DFT results

Q: What does DFT (r2SCAN) give for Ca5Si2N6 in C2/m, No. 12?
A: The phonon free energy at 50 K is 72 meV per atom, the phonon free energy at 100 K is 71 meV per atom, the phonon free energy at 200 K is 63 meV per atom, the phonon free energy at 298 K is 48 meV per atom, the phonon free energy at 600 K is -34 meV per atom and the phonon free energy at 1000 K is -196 meV per atom.

Task: estimate the DFT (r2SCAN) result for Mg4In2N in I4_1/amd, No. 141.
Answer: mean vibrational wavenumber of the Mg sublattice 223 1/cm, mean vibrational wavenumber of the In sublattice 105 1/cm and mean vibrational wavenumber of the N sublattice 399 1/cm

Q: What does DFT (r2SCAN) give for luzonite Ga3AlAs4 in P-43m?
A: The NLO coefficient d_powder is 65.9 pm/V, the maximum second-order NLO coefficient d for co-polarized fundamental and SH waves is 90.1 pm/V, the RI is 3.257 and the Miller δ is 0.074 pm/V.

Q: What does r2SCAN+U give for MgCoCr4O8 in I-4m2 (at 300 K)?
A: The median free path of the heat carriers is 230 nm, the median group velocity of heat-carrying phonons is 4.2 km/s and the τ_median of heat-conducting phonons is 47 ps.

Task: estimate the DFT (r2SCAN) result for LiCo5S8 in F-43m, No. 216 (at T = 600 K) (remark: metallic, and in good metals electrons carry most of the heat; the lattice part leaves out scattering by electrons, so may be too high).
Answer: lattice thermal conductivity (kL) 8.7 W/(m K), κL (isotopically pure) 8.8 W/(m K), lattice thermal conductivity including grain-boundary scattering (100 nm grains) 5.0 W/(m K), phonon thermal diffusivity 3.4 mm²/s, heat capacity at constant volume (Cv) 2.59 MJ/(m³ K) and Cv-weighted anharmonic phonon linewidth as % of frequency 2.9

Task: estimate the r2SCAN+rVV10 result for Ba2CaP2 in P21/c.
Answer: phonon cut-off frequency ν_max 326 1/cm, highest zone-centre LO frequency 326 1/cm, DOS-weighted average phonon frequency ωav 147 1/cm, Debye temperature θD from the average phonon frequency 281 K, largest gap in the vibrational density of states (VDOS) 0 1/cm and zero-point vibrational energy (ZPVE) 27.3 meV per atom

Q: What does r2SCAN + spin-orbit coupling give for Sr5P4 in Cmce, No. 64 (remark: The undoped crystal's own electrons and holes change the coefficient by 10 μV/K or more up to 10¹⁸ per cm³ at 900 K, and the second set's often at heavier doping and lower temperature too. Those values hang on the gap, and on giving electrons and holes the same relaxation time. r2SCAN usually makes a gap too narrow. HSE06 gives these bands a gap of 1.49 eV)?
A: The intrinsic thermopower at 600 K with a scattering rate proportional to the density of states is 717 uV/K and the intrinsic thermopower at 900 K with a scattering rate proportional to the density of states is 427 uV/K.

Task: estimate the HSE06 + spin-orbit coupling result for CB electrons in SrMg5Sb4 in P-3m1, No. 164.
Answer: peak relaxation-time-normalized power factor at 300 K 16 ×10¹⁰ W/(m K² s), peak relaxation-time-normalized power factor at 600 K 33 ×10¹⁰ W/(m K² s) and peak relaxation-time-normalized power factor at 900 K 48 ×10¹⁰ W/(m K² s)

Task: estimate the HSE06 + spin-orbit coupling result for CB electrons in CdIn4Sb4Se in R3m, No. 160.
Answer: thermoelectric power at 600 K and a carrier density of 1e+18 cm⁻³ -121 uV/K and thermoelectric power at 600 K and a carrier density of 1e+19 cm⁻³ -77 uV/K

Q: What does DFT (r2SCAN) give for Cs2PtC2 in P-3m1 (at 600 K)?
A: The median free path of the heat carriers is 7.5 nm, the median group velocity of heat-carrying phonons is 5.7 km/s and the τ_median of heat-conducting phonons is 1.3 ps.

Q: What does r2SCAN and HSE06 give for Co3VSe2S2 in Cmm2, No. 35?
A: The 11 component of the elastic stiffness tensor in Voigt notation is 64.1 GPa, the 12 component of the elastic stiffness tensor in Voigt notation is 29.9 GPa, the 13 component of the elastic stiffness tensor in Voigt notation is 12.8 GPa, the 22 component of the elastic stiffness tensor in Voigt notation is 94.3 GPa, the 23 component of the elastic stiffness tensor in Voigt notation is 22.5 GPa and the 33 component of the elastic stiffness tensor in Voigt notation is 87.6 GPa.

Q: What does DFT (r2SCAN) give for YScF6 in Fm-3m (remark: without LO-TO splitting)?
A: The top zone-centre optical mode is 618 1/cm.

Task: estimate the r2SCAN + spin-orbit coupling result for CB electrons in Ti3Sn7O20 in Cmmm, No. 65.
Answer: thermoelectric power at 600 K and a carrier density of 1e+18 cm⁻³ -668 uV/K, thermoelectric power at 600 K and a carrier density of 1e+19 cm⁻³ -471 uV/K, thermoelectric power at 600 K and a carrier density of 1e+20 cm⁻³ -277 uV/K and thermoelectric power at 600 K and a carrier density of 1e+21 cm⁻³ -106 uV/K

Q: What does r2SCAN+rVV10 give for C4H2KN3O in P2_1/c, No. 14?
A: The phonon cut-off frequency ν_max is 3626 1/cm, the DOS-weighted average phonon frequency ωav is 831 1/cm, the Debye temperature θD from the average phonon frequency is 1595 K, the largest gap in the vibrational density of states (VDOS) is 1048 1/cm, the zero-point vibrational energy (ZPVE) is 154.6 meV per atom and the specific heat at constant volume at 298 K is 1.02 J/g·K.

Task: estimate the HSE06 + spin-orbit coupling result for CuCd2GaTe4 in I-42m.
Answer: intrinsic charge-carrier density (ni, 600 K) 2.4e+14 cm^-3 and intrinsic charge-carrier density (ni, 900 K) 2e+16 cm^-3

Q: What does DFT (r2SCAN) give for Cu3TaSe3S in R3m, No. 160?
A: The atomic volume is 22 Å³/atom.

Q: What does r2SCAN + spin-orbit coupling give for CB electrons in Rb2PbO3 in Cmc2_1, No. 36?
A: The thermoelectric power at 900 K and a carrier density of 1e+18 cm⁻³ is -553 uV/K, the thermoelectric power at 900 K and a carrier density of 1e+19 cm⁻³ is -356 uV/K, the thermoelectric power at 900 K and a carrier density of 1e+20 cm⁻³ is -173 uV/K and the thermoelectric power at 900 K and a carrier density of 1e+21 cm⁻³ is -52 uV/K.

Q: What does r2SCAN + spin-orbit coupling give for holes in Cs2NaInF6 in Fm-3m (remark: The holes are so heavy that they may hop rather than move in bands, which the calculation assumes)?
A: The peak relaxation-time-normalized power factor at 300 K is 14 ×10¹⁰ W/(m K² s), the peak relaxation-time-normalized power factor at 600 K is 18 ×10¹⁰ W/(m K² s) and the peak relaxation-time-normalized power factor at 900 K is 19 ×10¹⁰ W/(m K² s).

Q: What does HSE06 + spin-orbit coupling give for Ba2BiO4 in P1, No. 1?
A: The smallest principal value of intrinsic σ/τ at 300 K is 2.5e-07 ×10¹⁸ per Ω m s, the smallest principal value of intrinsic σ/τ at 600 K is 0.00011 ×10¹⁸ per Ω m s and the smallest principal value of intrinsic σ/τ at 900 K is 0.0010 ×10¹⁸ per Ω m s.

Q: What does HSE06 + spin-orbit coupling give for CaAgSb in Pnma, No. 62?
A: The intrinsic charge-carrier density (ni, 300 K) is 1.2e+16 cm^-3, the intrinsic charge-carrier density (ni, 600 K) is 8.9e+17 cm^-3 and the intrinsic charge-carrier density (ni, 900 K) is 5e+18 cm^-3.

Task: estimate the r2SCAN + spin-orbit coupling result for CuAlGeSe4 in I-4, No. 82 (remark: The undoped crystal's own electrons and holes change the coefficient by 10 μV/K or more up to 10¹⁸ per cm³ at 900 K, and the second set's often at heavier doping and lower temperature too. Those values hang on the gap, and on giving electrons and holes the same relaxation time. r2SCAN usually makes a gap too narrow. HSE06 gives these bands a gap of 1.95 eV).
Answer: intrinsic charge-carrier density (ni, 600 K) 4.7e+14 cm^-3 and intrinsic charge-carrier density (ni, 900 K) 8.4e+16 cm^-3

Q: What does r2SCAN+U give for Fe2Sc2O7 in Fd-3m?
A: The one-dimensional r.m.s. amplitude of vibration of iron atoms at 0 K is 0.036 Å, the one-dimensional r.m.s. amplitude of vibration of scandium atoms at 0 K is 0.051 Å and the one-dimensional r.m.s. amplitude of vibration of oxygen atoms at 0 K is 0.058 Å.

Task: estimate the DFT (r2SCAN) result for KSrBe2(BO3)2F in P6_3/m, No. 176 (at T = 300 K).
Answer: median vg of heat-carrying phonons along the κ_max direction 2.3 km/s and median phonon lifetime (heat-carrying modes, κ_max direction) 0.93 ps

Q: What does r2SCAN and r2SCAN+rVV10 give for Ba2GeP2 in P2_1/c, No. 14?
A: The high-frequency dielectric constant ε∞ is 9.46, the vibrational part of the static dielectric constant is 7.28, the RI is 3.08, the birefringence Δn is 0.253, the reflectance in the transparent region below the gap is 0.259 and the electronic polarisability is 25.9 Å³ per formula unit.

Task: estimate the r2SCAN + spin-orbit coupling result for Ag2MgSnSe4 in I-42m, No. 121 (remark: The undoped crystal's own electrons and holes change the coefficient by 10 μV/K or more up to 10¹⁸ per cm³ at 600 K and up to 10¹⁹ at 900 K, and the second set's often at heavier doping and lower temperature too. Those values, of which some even have their sign reversed, hang on the gap, and on giving electrons and holes the same relaxation time. r2SCAN usually makes a gap too narrow. HSE06 gives these bands a gap of 0.97 eV).
Answer: undoped a-axis Seebeck coefficient at 300 K -558 uV/K, undoped a-axis Seebeck coefficient at 600 K -266 uV/K, undoped a-axis Seebeck coefficient at 900 K -165 uV/K, Seebeck coefficient along c at zero doping and T = 300 K -540 uV/K, Seebeck coefficient along c at zero doping and T = 600 K -274 uV/K and Seebeck coefficient along c at zero doping and T = 900 K -194 uV/K

Q: What does r2SCAN + spin-orbit coupling give for CB electrons in GeSi2S6 in C2/c, No. 15?
A: The thermoelectric power at 300 K and a carrier density of 1e+18 cm⁻³ is -458 uV/K, the thermoelectric power at 300 K and a carrier density of 1e+19 cm⁻³ is -266 uV/K, the thermoelectric power at 300 K and a carrier density of 1e+20 cm⁻³ is -125 uV/K and the thermoelectric power at 300 K and a carrier density of 1e+21 cm⁻³ is -64 uV/K.

Q: What does DFT (r2SCAN) give for BaSrMgAs2 in Cmc2_1, No. 36?
A: The NLO coefficient d_powder is 10.7 pm/V, the maximum second-order NLO coefficient d for co-polarized fundamental and SH waves is 15.8 pm/V and the Miller δ is 0.033 pm/V.